DFT results

With LAK on r²SCAN geometries, we obtain for substitutionally Sn-doped MgZnO2 (Pmc21, 6.25% of Zn sites, 1.3×10²¹ cm⁻³) (atomically ordered alloy, neutral dopants on a regular lattice, r2SCAN cell of the dopant-free crystal, SOC off) (remark: not checked against measurements) a theoretical Ē(Sn s, gap) − EV of 1.71 eV, a theoretical Sn s in-gap band minimum above the valence-band edge of 1.50 eV, a theoretical Sn s in-gap band maximum above the valence-band maximum of 1.77 eV, a Sn s defect-level occupancy in the gap of 100 % and a Sn localization of the in-gap Sn-s level of 28 %.